DFT-PBE run on hafnium vanadium nitride (HfV₃N₄) [No. 221] finished: near-Fermi-level density of states (DOS, window half-width ≈ 0.2 eV) = 0.823 states/eV per atom
LAK run on lanthanum bismuth aluminum oxide (LaBiAl₂O₆) [No. 132] (remark: doubtful: it includes the strain energy of another functional's geometry) finished: energy per atom referenced to the I4̄2m atomic arrangement = 3.295 meV per atom